Q: What does HSE06 hybrid DFT give for LiCoP2O7 (P1, triclinic)?
A: The calculated least direct gap is 2.99 eV.

Task: estimate the r2SCAN+U shifted to the HSE06 gap result for InTiF5 (Immm, orthorhombic).
Answer: refractive index at long wavelengths 1.71, electronic permittivity 2.91, refractive index at 589 nm 1.78, birefringence at long wavelengths 0.075, birefringence at 589 nm 0.109 and onset of direct absorption at 1 per μm 3.03 eV

Q: What does r2SCAN meta-GGA give for CaPtZnGe2 (I-4m2, tetragonal)?
A: The resistivity times mean free path along worst axis is 16.2 ×10⁻¹⁶ Ω m².

Task: estimate the r2SCAN meta-GGA result for Ba2Cu6GaAl (R-3m, rhombohedral).
Answer: mean Bader basin volume (Ba) 27.3 Å³, mean Bader basin volume (Cu) 19.2 Å³, mean Bader basin volume (Ga) 21.6 Å³ and mean Bader basin volume (Al) 10.3 Å³

Q: What does r2SCAN meta-GGA give for TiVIr2 (P4/mmm, tetragonal)?
A: The wavelength (dip in reflectance) is 740 nm and the reflectance (dip in reflectance) is 52 %.

Q: What does r2SCAN meta-GGA give for YAu8Al2 (C2/m, monoclinic)?
A: The volume is 18.2 Å³ per atom.

Q: What does r2SCAN meta-GGA give for Cu2MnSb (P4/mmm, tetragonal)?
A: The bulk modulus is 98 GPa.

Task: estimate the r2SCAN shifted to the HSE06 gap result for urusovite (CuAlO(AsO4)).
Answer: onset of direct absorption at 1 per μm 4.50 eV, calculated onset above band gap 0.07 eV, onset of direct absorption at 10 per μm 4.59 eV, direct absorption at 589 nm 0.00 per μm and efficiency of an ideal solar cell 0.5 μm thick by direct absorption 0.0 %

Q: What does r2SCAN meta-GGA give for Ca3Pd3Al8 (C2/m)?
A: The nearest neighbours (Pd–Al) is 2.54 Å and the nearest neighbours (Ca–Al) is 2.98 Å.

Task: estimate the r2SCAN meta-GGA result for Y2CoRhGa4 (Amm2).
Answer: resistivity times mean free path along worst axis 25.9 ×10⁻¹⁶ Ω m²

Q: What does r2SCAN+rVV10 give for Ag3BiTe3 (R-3, rhombohedral)?
A: The gap slope with pressure is 7.5 meV/GPa, the calculated gap slope with log volume is -0.29 eV, the calculated least direct gap slope with log volume is 0.93 eV and the hydrostatic bulk modulus is 38.5 GPa.

Q: What does r2SCAN meta-GGA give for Gd2RhAu (Amm2, orthorhombic)?
A: The site moments (Rh) is -0.17 μB.

Task: estimate the r2SCAN meta-GGA result for Zr7Bi4 (C2/m, monoclinic).
Answer: electrons per atom (filled shells, Zr 4d) 3.2, band centre from the Fermi level (filled shells, Zr 4d) -1.57 eV, electrons per atom (filled shells, Bi 6s) 1.6, band centre from the Fermi level (filled shells, Bi 6s) -11.63 eV, electrons per atom (filled shells, Bi 6p) 3.6 and band centre from the Fermi level (filled shells, Bi 6p) -3.37 eV

Task: estimate the r2SCAN meta-GGA result for Ba3Cu2Al9 (Immm, orthorhombic).
Answer: mean interband ε2 from 800 to 2500 nm 37

Q: What does r2SCAN meta-GGA give for Ti2Co4GaGe (R-3m, rhombohedral) (remark: metallic, and in good metals electrons carry most of the heat)?
A: The bulk over shear modulus is 1.97, the longitudinal sound speed is 6.36 km/s, the transverse sound speed is 3.50 km/s, the mean sound speed is 3.90 km/s, the Debye temperature is 505 K and the minimum lattice thermal conductivity is 1.4 W/(m K).

Q: What does r2SCAN meta-GGA give for Ta2NbPt3 (Pmma, orthorhombic)?
A: The shear modulus is 125 GPa, the Young's modulus is 323 GPa, the Poisson ratio is 0.29, the density is 17.8 g/cm³, the hydrostatic bulk modulus is 260 GPa and the universal anisotropy index is 0.34.

Q: What does r2SCAN meta-GGA give for ScHf2Pd9 (P4/mmm)?
A: The unscreened plasma energy of free electrons is 3.57 eV, the least unscreened plasma energy over polarisations is 3.50 eV, the lowest plasmon is 0.73 eV, the width of clear window above plasmon is 0.00 eV, the sunlight absorbed by an opaque piece is 47 % and the daylight through a 10 nm film is 9 %.

Task: estimate the r2SCAN meta-GGA result for SrLaPd10 (Pmmm).
Answer: nearest neighbours (Pd–Pd) 2.67 Å, nearest neighbours (La–Pd) 3.05 Å and nearest neighbours (Sr–Pd) 3.13 Å

Task: estimate the r2SCAN meta-GGA result for Y3Pt4Al4 (Immm, orthorhombic).
Answer: field gradient Vzz (Al) 1.38 ×10²¹ V/m², field gradient's asymmetry (Al) 0.27, quadrupole coupling size (Al) 4.89 MHz and highest NQR line (Al) 1.45 MHz

Q: What does r2SCAN meta-GGA give for ScCrCo2Sb2 (Pmn21, orthorhombic)?
A: The states at Fermi level with spin-orbit coupling is 0.47 per eV per atom.

Q: What does HSE06 hybrid DFT give for AuTaF6 (R-3, rhombohedral)?
A: The calculated band gap is 3.69 eV.

Q: What does r2SCAN meta-GGA give for Ba2MgGa7 (P-4m2, tetragonal)?
A: The colour CIELAB (L*) is 81, the colour CIELAB (a*) is 3, the colour CIELAB (b*) is -2 and the colour CIELAB (C*) is 3.

Q: What does r2SCAN meta-GGA give for Y2AgAu (P4/mmm)?
A: The electrons per atom (filled shells, Y 4d) is 2.1, the band centre from the Fermi level (filled shells, Y 4d) is -2.23 eV, the electrons per atom (filled shells, Ag 4d) is 9.7, the band centre from the Fermi level (filled shells, Ag 4d) is -5.30 eV, the electrons per atom (filled shells, Au 5d) is 9.6 and the band centre from the Fermi level (filled shells, Au 5d) is -4.96 eV.

Q: What does r2SCAN meta-GGA give for CaYRh2Ga (Imm2, orthorhombic)?
A: The resistivity times mean free path along worst axis is 21.5 ×10⁻¹⁶ Ω m².